We ran rev-vdW-DF2 on the reaction cyclo[CH(O)CHCHCHCH]* → CHCHCHCHCHO* on Pt(111) and found that its transition-state C–C bond length for the bond being broken is 2.18 angstrom, its magnitude of the TS imaginary frequency with the slab atoms held fixed is 417 1/cm, its Q_ads^TS (Bader, net) is -0.18 e and its ZPE correction to the forward barrier is -0.09 eV.

When the reaction CH2C(CH)N* → CH2CN* + CH* on Al/Cu-terminated η2-CuAl(001) (axes b < c < a) is calculated with rev-vdW-DF2, the transition-state C–C bond length for the bond being broken is 2.23 angstrom, the magnitude of the TS imaginary frequency with the slab atoms held fixed is 377 1/cm, the Q_ads^TS (Bader, net) is -2.85 e and the ZPE correction to the forward barrier is -0.11 eV.

We ran rev-vdW-DF2 on CCHCHCCHC* dissociation into CHCHCCHC* and C* on Mo/Si-terminated t-MoSi2(110) (remark: the barrier may be too low, as DFT didn't follow the whole path) and found that its transition-state C–C bond length for the bond being broken is 2.24 angstrom, its magnitude of the TS imaginary frequency with the slab atoms held fixed is 220 1/cm, its Q_ads^TS (Bader, net) is -4.45 e and its ZPE correction to the forward barrier is -0.08 eV.

When the reaction CHCHCHCHC* → CHCHCH* + CHC* on Si-terminated Mo5Si3(110) is calculated with rev-vdW-DF2, the transition-state C–C bond length for the bond being broken is 2.48 angstrom, the magnitude of the TS imaginary frequency with the slab atoms held fixed is 314 1/cm, the Q_ads^TS (Bader, net) is -2.70 e and the ZPE correction to the forward barrier is -0.11 eV.

We ran rev-vdW-DF2 on the reaction CHC* → CH* + C* on Ru/Si-terminated CsCl-type RuSi(110) precovered with 14.4 Si per nm² (in-plane cell area 0.97 nm²) (remark: the surface itself rearranges) and found that its transition-state C–C bond length for the bond being broken is 2.28 angstrom, its magnitude of the TS imaginary frequency with the slab atoms held fixed is 249 1/cm, its Q_ads^TS (Bader, net) is -3.56 e and its ZPE correction to the forward barrier is -0.09 eV.